Calculated properties

crystal	case	method	remark	stable charge q for E_V ≤ E_F ≤ E_C of Si [e]
Si(110)/SiO2 interface	Si dangling bond (backed by three Si, a centre of the Pb family) with added H near the interface, 0.9 Å into the Si from interface 2	HSE06	one site in one model; shallow levels aren't counted; a lower structure may be missing	0.00